B3LYP-D4/C-PCM gives the second transition state in the aqueous cleavage of the Si-O bond of Si(CH3)2(OH)-OH (a cluster model of a low-k organosilicate) by OH⁻ (3 further explicit waters, etchant at 1 mol/L, associative path; at this point: Si-O breaks) a length of the Si–O bond to the leaving group of 2.324 Å and an imaginary frequency magnitude of 158 cm⁻¹.
r2SCAN gives Sc on Zn's site in zinc-blende ZnS (F-43m) (in its lowest form at each charge) (remark: not checked against measurements) a V_rel (q = 0) of 11.9 Å³, a min. slope of formation energy vs. (001) biaxial tensile strain across orientational variants of the defect, charge 0 of -58 meV/%, a largest (most positive or least negative) strain derivative of the formation energy among defect orientations, (001) biaxial tension, q = 0 of -25 meV/%, a strain derivative of the defect formation energy for uniaxial stress along [110] (tensile strain positive), charge state 0, minimum over defect orientations of -30 meV/% and a rate of change of the formation energy with uniaxial-stress tensile strain along [110], q = 0, highest value over orientations of -13 meV/%.
PBEsol on HSE06 geometries gives the Y_Hf–V_O complex in ferroelectric orthorhombic HfO₂ (charge 0, spin 1/2, on the O site with 3 Hf at a mean 2.10 Å, about C1 symmetry, nucleus: O with 3 Hf at 2.07 to 2.16 Å and 1 Y at 3.01 Å, 4.76 Å from the atom with the most spin) (remark: the electron may be partly the host's own) an a_iso(¹⁷O) of -9.11 MHz, a ¹⁷O dipolar hyperfine coupling T (A∥ = a_iso + 2T) of -3.08 MHz and a N↑ − N↓ in the atom's Voronoi cell of 0.042 electrons.
PBE0-D3(BJ)//ωB97X-D3(BJ) predicts that gaseous S(NMe2)2 (name: bis(dimethylamido)sulfur) (remark: not checked against measurements) has a vertical ionisation energy (VIE) of 7.94 eV and an adiabatic ionization potential of 7.08 eV.
HSE06 ΔSCF on r²SCAN geometries predicts that the Al_Ga–Ca_Ga complex in beta-Ga₂O₃ (C2/m, monoclinic) (charge -1, on the Ga site with 6 O at 1.94 to 2.07 Å, atom: O with 1 Ga at 1.80 Å, 1 Al at 1.82 Å and 1 Ca at 2.21 Å, 1.8 Å from the defect) (remark: such values missed their lab check) has a ΔE_B(O 1s) relative to the same site in the perfect lattice of -1.12 eV and an O 1s core-level binding energy shift relative to the average over O sites in the perfect crystal of -1.35 eV.
RPBE//rev-vdW-DF2 predicts that Ni(PF₃)₃(ads) → Ni(PF₃)₂(ads) + PF₃(ads) on NiAl(100) with Al termination (remark: this method puts whole depositions too far uphill) has a ΔE of reaction with adsorbates at infinite separation of -2.28 eV.
PBE0-D3(BJ) on r²SCAN+rVV10 geometries predicts that one N2 molecule in a-CaMgSi₂O₆ (at one cell's bottleneck, in a ring of 1 Ca, 1 Mg, 3 Si and 5 O atoms, centred 1.49 Å from the nearest atom of the undisturbed glass, closest contact N to O 2.34 Å) (remark: not checked against measurements; a learned potential made the glass; bonds of the glass change; a lower path may be missing) has a bottleneck energy of the easiest permeation path through the glass, relative to the permeant in vacuum of 3.52 eV and an energy barrier for diffusion along the easiest path through the glass (highest point minus lowest-energy site) of 2.78 eV.
rev-vdW-DF2 predicts that the reaction TaH(NH3)Cp2* → TaHCp2* + NH3* on N-terminated ε-TaN(10-11) (remark: this method missed its lab check; an adsorbate's ring lies on the surface, and has nearly left its metal; the barrier may be far too high, as the path may not begin at the reactant's lowest pose) has a forward activation barrier from the adsorbed reactant of 0.77 eV.
PBEsol gives the Re_Co–V_Co complex in alpha-Co (most stable configuration on the diffusion path) (remark: a rival form or path lies close; the same calculation in RPBE missed its lab check) a V_rel of -1.7 Å³.
PBEsol predicts that the 8-formula-unit CaTiO₃ perovskite supercell with 1 Bi substituted for Ca and 1 Sc for Ti (single quasirandom supercell with P1 symmetry at zero stress, pseudocubic axes a, b, c from shortest to longest) (remark: not checked against measurements; the perovskite cell's tilts and polarity may come from its cation order; functionals disagree on how polar it is; includes local shifts around the defects) has a mean Ti polar displacement along the a axis of 0.042 Å, an average polar shift of Ti in the b direction of 0.020 Å and a polar displacement parallel to c averaged over titanium sites of 0.063 Å.
r²SCAN+rVV10 gives dual cation-doped m-ZrO₂ (P21/c) with La on 6.25% and Sc on 6.25% of cation sites and charge-compensating vacancies on 3.12% of O sites (unstressed, disorder represented by a single Zr₂₈La₂Sc₂O₆₂ quasirandom cell) a mean net Bader charge of La of 2.15 e, a mean net Bader charge of Zr of 2.67 e, a mean net Bader charge of Sc of 2.11 e and a mean net Bader charge of O of -1.35 e.
DD-PBE0 predicts that self-trapped holes (a peroxide at charge +2) in amorphous Ga-Zn oxide (Ga:Zn = 1:5) (on atoms up to a few Å from an O site at the VB top, whose original bonds to Zn measured 1.90, 1.98, 1.98 and 2.01 Å) (remark: a learned potential made the glass; not checked against measurements, and a related check on crystals missed; a single hole may be bound too weakly; one site in one model; includes a lasting rearrangement of the glass) has a (2+/+) double donor level below the conduction band of 1.65 eV, a (+/0) donor level below the conduction band of 2.73 eV, a (2+/+) double donor level above the valence band of 1.96 eV and a (+/0) donor level above the valence band of 0.87 eV.
ωB97M-V//ωB97X-D3(BJ) gives CO⁺ formation by elimination of neutral Cr(CO)₄(PF₃) from gas-phase Cr(CO)₅(PF₃)⁺ (remark: not checked against measurements; far from the other functionals; the double hybrid and the other functionals disagree) a D(0 K) of 8.06 eV.
r2SCAN gives Al substituting for Si at the coincidence interface of Si-terminated CoSi₂(111) with bcc Ta(110) (one solute per 1.22 nm² of interface, lattice-matched at 5:8 surface cells with a 24.7° twist, mismatch strain of 0.5% and -1.5% taken up by Ta) (remark: not checked against measurements; an idealized interface, with no sites tried inside the Ta; the conductor would break within itself first) a free-surface segregation energy (substitutional, bulk CoSi₂ reference, solute on the CoSi₂ fracture face, negative = binding) of -0.06 eV.
PBEsol on HSE06 geometries predicts that the Ca_Ga–Fe_Ga complex in hexagonal GaN (charge 0, spin 2, about Cs symmetry, nucleus: Ga with 4 N at 1.94 to 1.97 Å, 3.16 Å from the atom with the most spin, mean of 2 alike) has a C_Q(⁶⁹Ga) of 8.06 MHz and a N↑ − N↓ in the atom's Voronoi cell of 0.011 electrons.
HSE06 gives the point defect Ag_Si in β-Si₃N₄ (charge -2, spin 1/2, about Cs symmetry, nucleus: N with 2 Si at 1.63 to 1.64 Å and 1 Ag at 2.09 Å, 2.09 Å from the atom with the most spin, mean of 2 alike) an integrated p spin density inside the atomic PAW sphere of 0.029 electrons.
r²SCAN with half a core hole predicts that an O atom (neighbours Zn at 1.95 Å (which has 4 O), Zn at 1.97 Å (4 O), In at 2.17 Å (5 O), In at 2.48 Å (6 O)) in amorphous oxide of In and Zn in the atomic ratio 1:2 (non-defective cell, melt-quench realization 6, spectrum broadened by 1 eV, photon energies calibrated using the experimental ZnO peak) (remark: such values missed their lab check; a learned potential made the glass) has a photon energy at which the O K-edge absorption cross section first reaches 0.25 Mb of 531.07 eV, a spectral centroid E_c of the oxygen K-edge absorption in the range 528 to 548 eV of 538.39 eV, an energy position of peak 1 of 2 in the O K-edge X-ray absorption near-edge structure of 534.9 eV and a hν at the 2nd of 2 O K-edge absorption maxima of 538.0 eV.
PBE0-D3(BJ)/SMD//B3LYP-D4 gives Si-O bond cleavage in Si(GeH₃)₃-OH by OH⁻(aq), with Si(GeH₃)₃-OH as a model cluster for SiGe (3 additional explicit H₂O, etchant at 1 mol L⁻¹, associative reaction path) (remark: this method missed its lab check) a ΔG‡ at 25 °C (maximum rise in G from the reactants or any prior minimum) of 62.1 kJ/mol and a log10 k (Eyring, per bond, k in s⁻¹, 25 °C, 1 M etchant) of 1.9.
r2SCAN predicts that migration of the complex of substitutional Mn and a vacancy on Ru sites along the Σ3 (112) symmetric tilt grain boundary about [11̄0] in CsCl-structured RuAl (remark: not checked against measurements) has an E_m along [11̄0] of 2.41 eV.
PBEsol ΔSCF on r²SCAN+rVV10 geometries gives a surface O atom (bonded to Ga, and to Sn of the adsorbate; 0.7 Å above the adsorbate-free surface's top heavy atom) beside the adsorbed product of the step O-H* + O-Sn(NMe2)3* → (O)2Sn(NMe2)2* + HNMe2 (earlier: Sn(NMe2)4 binds at O-H and loses NMe2 as HNMe2) on amorphous InGaZnO4 with 6.9 OH per nm² (coverage 0.86 per nm²) (remark: its lab check passed, but had no case like this; one small patch, and a learned potential made the glass; the surface is metastable, as it has a lower form; the product may have lower forms) an E_B(O 1s) (adsorbate-free surface E_vac = 0, calibrated to one experimental line) of 534.71 eV and an O 1s core-level shift with respect to the substrate line of 0.07 eV.
r²SCAN+rVV10 gives the reaction Si-H + HCl → Si-Cl + H2 of one molecule with one Si-H bond in a-SiCN:H with 21 at.% H (modeled as Si₄₆N₃₂C₂₆H₂₈) (at one 1.49 Å bond picked for a low transition state, with the attacked Si bonded to 1 H and 3 C, and the leaving H to 1 Si, in the product) (remark: the glass is a bond-switching model) a net Bader charge of the silicon atom under attack of 2.76 e and an atoms-in-molecules (AIM) net charge of the molecule's chlorine of -0.78 e.
LDA gives two GaSe-type In₂SSe layers, Se-In-In-S (from the bottom) on S-In-In-Se (from the bottom), AbbA CbbC stacked (stacking sequence read from the bottom up, capital letters denote anions) (remark: not checked against measurements) a relative stacking energy (reference: AbbA BaaB) of -0.74 meV per unit cell, a spacing of the atomic planes bounding the van der Waals gap of 2.855 Å, an interlayer C-mode frequency (rigid-layer approximation) of 15.4 cm⁻¹ and an interlayer breathing frequency ω_LB in the rigid-layer model of 24.5 cm⁻¹.
HSE06 on r²SCAN geometries predicts that an O atom (bonded to 1 Ga and 2 Zn; 3.33 Å from the defect) at an O vacancy (charge +2; the missing O was bonded to 2 Ga and 1 Zn; nearest metals Zn at 2.8 Å, Ga at 2.9 Å, Ga at 3.0 Å, Zn at 3.0 Å and Ga at 3.3 Å) in amorphous oxide of Ga and Zn in the atomic ratio 1:2 (remark: such values missed their lab check; a learned potential made the glass; includes a lasting rearrangement of the glass) has a ¹⁷O C_Q of 3.47 MHz.
PBEsol ΔSCF on r²SCAN+rVV10 geometries predicts that a surface Zn atom (bonded to 4 O; 1.2 Å below the adsorbate-free surface's top heavy atom; one of 2 alike) beside the adsorbed product of the step O-H* + In(acac)3 → O-In(acac)2* + Hacac on hydroxylated wurtzite ZnO(0001), with 5.6 bridging OH per nm² (coverage 0.92 per nm²) (remark: its lab check passed, but had no case like this; the slab has an unscreened polarization field; the slab's own field lowers the top's lines by roughly 0.2 eV against the substrate's; its calibration, in a metal, may not carry over; the product may have lower forms) has an E_B(Zn 2p3/2) (adsorbate-free surface E_vac = 0, calibrated to one experimental line) of 1024.30 eV.